Calculated properties

formula  case  functional  remark  result
Pca2₁ Hf₀.₅Zr₀.₅O₂ with Gd on 12.5% and Ta on 12.5% of the cation sites  zero external stress, single Hf₁₂Zr₁₂Gd₄Ta₄O₆₄ SQS cell, concerted ferroelectric switching via tetragonal geometry  HSE06 on r²SCAN+rVV10 geometries  4f levels left out  calculated band gap (at the transition state) 5.44 eV
Mg-Nb co-doped wurtzite GaN with 33.3% Mg and 16.7% Nb on the cation sites  unstressed, one Ga₂₄Mg₁₆Nb₈N₄₈ SQS, +P to −P along the lowest unconstrained path located, 48 f.u. switched  HSE06 on r²SCAN+rVV10 geometries  -  calculated band gap (at the transition state) 2.48 eV
antipolar Pbca polymorph of HfO₂ containing 3.12% yttrium in its cation sublattice and 1.56% fluorine in its anion sublattice  unstressed, disorder represented by a single Hf₃₁YO₆₃F quasirandom cell  r²SCAN+rVV10  not checked against measurements  calculated band gap (counting any defect levels) 4.86 eV
the 180° domain wall on (010) in polar orthorhombic (Pca21) HfO2  with the tetragonal pattern reversed and the polar layers shifted by half a cell, strained across the polar axis by +1.5% along a and 0% along b  r²SCAN+rVV10  not checked against measurements  calculated band gap (of a single domain, on the supercell's k-mesh) 4.98 eV; calculated band gap (with the walls, on the supercell's k-mesh) 4.26 eV; valence band edge relative to a single domain's 0.49 eV; conduction band edge relative to a single domain's -0.23 eV
monoclinic (P21/c) ZrO2 with Gd on 6.25% of the cation sites and compensating vacancies on 1.56% of the O sites  clamped to the polar phase's (001) plane at 0% biaxial strain, in its own lowest orientation, one quasi-random Zr30Gd2O63 cell  PBEsol  not checked against measurements; 4f levels left out  calculated band gap (counting any defect levels) 3.68 eV
tetragonal (P42/nmc) Hf0.5Zr0.5O2 with S on 3.12% of the anion sites  unstressed, disorder represented by a single Hf₁₆Zr₁₆O₆₂S₂ quasirandom cell  HSE06 on r²SCAN+rVV10 geometries  not checked against measurements; the tetragonal cell is distorted, and is tetragonal only on average  calculated band gap (counting any defect levels) 4.24 eV
Hf₀.₅Zr₀.₅O₂ (polar orthorhombic Pca2₁) doped with Sr on 3.12% of the cation sublattice and charge-balanced by vacancies on 1.56% of O sites  (001) film, 0% biaxial strain, one Zr₁₆Hf₁₅SrO₆₃ SQS  LDA  not checked against measurements  calculated band gap (counting any defect levels) 3.56 eV
GaN, layered hexagonal, buckling suppressed by constraint, La dopant on 25% of cation sites  unstressed, disorder represented by a single Ga₃₆La₁₂N₄₈ quasirandom cell  HSE06 on r²SCAN+rVV10 geometries  this method missed its lab check  calculated band gap (counting any defect levels) 1.87 eV